Simulation summary

[r2SCAN+rVV10] Fr₂LiEuBr₆ in Fm3̄m: energy separation to the next valence band of the same spin = 0.00 eV
[r2SCAN+U+rVV10] CsCoBr3 in C2/m: energy separation to the next valence band of the same spin = 0.08 eV
[r2SCAN+rVV10] Rb₂YNpS₄ in P2/m: energy separation to the next valence band of the same spin = 0.00 eV
[r2SCAN+rVV10] K₂ScUTe₄ in P2/m: energy separation to the next valence band of the same spin = 0.07 eV